Calculated properties

TbBi2O4Cl in P4/mmm, No. 123 by DFT-HSE06 (remark: 4f levels left out) → calculated band gap 2.40 eV